Calculations on a Ru atom (in C8H10ORu; bonded to 7 C, and to 3 Ru of the surface) of reacted RuCpEt(CO)2 (split into C8H10ORu (on Ru) and CO (on Ru)) on bare Ru(0001) surface (areal coverage of 0.99 per square nanometer) with RPBE ΔSCF on r2SCAN+rVV10 geometries (remark: not checked against measurements; other products may be lower; less sure for a transition metal in a compound) yield a core-level Ru 3d5/2 binding-energy shift (relative to Ru bonded to 8 C in gaseous RuCpEt(CO)2, after adding the adsorbate-free surface's work function) of -1.89 eV.